Calculations on cubic Ca6HfSe2S6 [No. 225] with GGA-PBEsol yield a static dielectric constant of 13. With GGA-PBEsol, we obtain for orthorhombic Ba3Ti2O7 [No. 42] a static dielectric constant of 57. Calculations on orthorhombic BaSrMgAs2 [No. 36] (at 0.5 GPa) with r²SCAN yield a static dielectric constant of 15. With GGA-PBEsol, we obtain for Li2TlGaTe4 [I-4] (-1% uniaxial strain along [001]) (remark: doubtful) a static dielectric constant of 13. Calculations on trigonal ordered Mg0.5Zn0.5S0.25Se0.75 [No. 156] with r²SCAN yield a static dielectric constant of 8. Calculations on monoclinic HfO2 [P21/c] with r²SCAN yield a static dielectric constant of 18. In experiments on HfO2 (P21/c), the static permittivity is 17 (monoclinic). With r²SCAN, we obtain for orthorhombic Sr2Ag2AsPO8 [No. 38] a static dielectric constant of 10. Calculations on cubic perovskite barium zirconium oxide (ε_[001] = -1%, uniaxial) with r²SCAN yield a static dielectric constant of 54. Experiment gives unstrained BaZrO3 (perovskite, Pm-3m) a static permittivity of 43 (298 K).